compound  system  functional  longitudinal sound speed along c at open circuit [km/s]
indium- and gadolinium-codoped wurtzite AlN, with 8.33% and 8.33% of cation sites occupied, respectively  no applied stress, one SQS realization with cell contents Al40In4Gd4N48  r2SCAN  8.99